First-principles data

| Compound | Symmetry | Case | Functional | Remark | Result |
|---|---|---|---|---|---|
| InS | - | 2D sheet | SevenNet-l3i5 (machine-learned potential) | without LO-TO splitting | highest zone-center phonon frequency 260 cm⁻¹ |
| rock-salt HgSe | - | P = 4.5 GPa | rSCAN | - | density of states within about 0.2 eV of the Fermi level 0.451 states/eV per atom; mean Fermi velocity 6.391 10⁵ m/s |
| Ti2RhNiAg2Al2 | F222 | - | PET-OMat-S (machine-learned potential) | - | bulk modulus 114 GPa |
| CoN | P-6m2 | - | DFT (r2SCAN) | - | density of states within about 0.2 eV of the Fermi level 0.685 states/eV per atom; mean Fermi velocity 3.365 10⁵ m/s; energy relative to the zinc blende structure 464.8 meV/atom |
| HfMoTa2Si4 | Pmmm | - | vdW-DF-cx | - | density of states within about 0.2 eV of the Fermi level 0.483 states/eV per atom |
| Ga2SbP | Pmc21 | fixed Ga2AsP cell | hybrid DFT (HSE06) | - | bulk modulus 111 GPa |
| LiCu8 | I4/mmm | - | SevenNet-l3i5 (machine-learned potential) | - | shear modulus (Hill average) 41.24 GPa; Young's modulus (Hill average) 112.2 GPa; elastic constant C11 208.3 GPa; elastic constant C12 75.25 GPa; elastic constant C13 117.9 GPa; elastic constant C33 162.0 GPa |
| FeSn4 | P4/mcc | +1.5% equibiaxial strain in (001), other strain components zero | hybrid DFT (HSE06) | doubtful | density of states within about 0.2 eV of the Fermi level 0.134 states/eV per atom |